| compound | space group | case | theory | result |
|---|---|---|---|---|
| ordered MoSe₀.₅Te₁.₅ | P2/m, No. 10 | 2D sheet, 4 layers | HSE12 | electron affinity 4.0 eV |
| ZnHg₅SeTe₅ | P1, No. 1 | neutral Zn self-interstitial (Znᵢ), 36-atom cell | DFT (r2SCAN) | largest shift of a host atom 0.233 Å |